Computed values

La₂Au₃AgSi₄ (P-4m2), neutral silicon vacancy (site 2 of 3), 30-atom supercell / r²SCAN / density of states within about 0.4 eV of the Fermi energy 0.342 states/eV per atom
Y₆SiTe₃S₂ (C2/m) / r²SCAN / density of states within about 0.4 eV of the Fermi energy 0.363 states/eV per atom
Ta3V2CN4 (P-6m2), Zr substituting for Ta (site 1 of 2), 1 in 12 / BEEF-vdW / density of states within about 0.4 eV of the Fermi energy 0.460 states/eV per atom
Nb₄WGe₃ (C2/c), neutral tungsten vacancy, 32-atom supercell / SOGGA / density of states within about 0.4 eV of the Fermi energy 0.607 states/eV per atom